First-principles data

We ran RPBE on chlorine incorporated on the nitrogen sublattice (site 2 of 4) in Hf5ZrN6 (hafnium zirconium nitride) (space group P2/m, monoclinic) (1 in 12) and found that its mean density of states in a window of roughly ±0.4 eV centred on EF is 0.300 states/eV per atom.
We ran PBEsol on In8Sb3PAs4 (space group R3m, rhombohedral) and found that its enthalpy of formation is -0.12 eV/atom.
When B substituting for N (next to 2 Ti and 4 Zr) in Ti2ZrCN2 (space group I4mm) (1 in 10) is calculated with LDA, the mean density of states in a window of roughly ±0.4 eV centred on EF is 0.334 states/eV per atom.
We ran LDA on the (100) surface of Cu2Sb-type AlMnGe (space group P4/nmm, tetragonal) (3.9 Å film) and found that its vacuum work function is 4.37 eV.
When a neutral titanium vacancy (6-fold site) in NaBiTi2O6 (sodium bismuth titanium oxide) (space group R3, rhombohedral) (30-atom cell, from the pure elements) is calculated with LDA (remark: doubtful: it includes the strain energy of another functional's geometry), the formation enthalpy is 13.91 eV.
When the (11-20) surface of Ta2BP (space group R-3m, rhombohedral) (8.3 Å film) is calculated with revPBE, the mean density of states in a window of roughly ±0.2 eV centred on EF is 0.536 states/eV per atom.
We ran PBEsol on germanium incorporated on the bismuth sublattice in Ba-Mg-Bi compound BaMg2Bi2 (space group P-3m1, trigonal) (1 in 12) and found that its unit cell dimension a is 4.826 Å, its length of lattice vector c is 8.127 Å, its average distance from the dopant site to its 4 nearest neighbors is 2.750 Å and its relative change in volume per atom is -1.538 %.
We ran PBEsol on S substituting for F in α-CsHF2 (space group I4/mcm) (1 in 16) (remark: doubtful) and found that its max. atomic spin moment ms is 0.517 Bohr magnetons.